{"formula": "Zn10Cu2Ca", "sg": "Fmmm", "xc": "r²SCAN", "permittivity at 633 nm (ε1)": -16, "permittivity at 633 nm (ε2)": 22}
{"formula": "ZnWNbTi", "sg": "P4mm", "xc": "r²SCAN", "permittivity at 633 nm (ε1)": 2.6, "permittivity at 633 nm (ε2)": 25}
{"formula": "Au3Cu2Mg2", "sg": "Cmmm", "xc": "r²SCAN", "permittivity at 633 nm (ε1)": -17, "permittivity at 633 nm (ε2)": 11}
{"formula": "Ru2ScY2", "sg": "Immm", "xc": "r²SCAN", "permittivity at 633 nm (ε1)": 2.4, "permittivity at 633 nm (ε2)": 22}